Within r2SCAN+SOC, tetragonal Nb8Ir(100) (I4/mmm, #139) (film 4.8 angstroms in thickness) is found to have a vacuum work function of 3.75 eV.
Within r2SCAN+SOC, cubic Rb3Bi(110) (film 6.3 angstroms in thickness) (remark: doubtful) is found to have a vacuum work function of 2.07 eV.
Within r2SCAN+SOC, hexagonal HfRh3Ge2(10-10) (P63/mmc, #194) (film 11.0 angstroms in thickness) is found to have a vacuum work function of 4.65 eV.
Within DFT (PBEsol), tetragonal CeOBiS2(100) (P4/nmm, #129) (film 6.0 angstroms in thickness) is found to have a vacuum work function of 3.95 eV.
Within r2SCAN meta-GGA, a film, in (100) orientation, of LaPdAuGe2 (~9 Å thick, indexed on the ordered crystal's axes) is found to have a vacuum work function of 4.15 eV.
The (110) surface of RuB2 (Pmmn) (4.9 Å film) was studied in r2SCAN meta-GGA, where its vacuum work function equals 5.26 eV.
orthorhombic Sr2AgZn(010) (Amm2, #38) (film 6.8 angstroms in thickness) was studied in optB88-vdW, where its vacuum work function equals 2.04 eV.
Within vdW-DF-C09, tetragonal HfNb2Ga2(100) (P4/mbm, #127) (film 14.0 angstroms in thickness) is found to have a vacuum work function of 3.74 eV.
rhombohedral Ag5Al2(10-11) (R-3m, #166) (film 12.5 angstroms in thickness) was studied in r2SCAN meta-GGA, where its vacuum work function equals 4.23 eV.
rhombohedral InAu2Sb(11-20) (R-3m, #166) (film 6.3 angstroms in thickness) was studied in PBEsol+D3 (remark: doubtful: the cell's symmetry or starting geometry may have kept it from a lower structure), where its vacuum work function equals 4.57 eV.
Within HSE12s, the (100) surface of Co2NiCu (I-4m2) (5.3 Å film) (remark: doubtful: the run may have ended in a false, metastable or unconverged electronic or spin state) is found to have a vacuum work function of 4.14 eV.
The (100) surface of SrAuP (I41md) (6.4 Å film) was studied in HSE06 hybrid DFT (remark: doubtful: this k-mesh is coarse for a metal), where its vacuum work function equals 3.48 eV.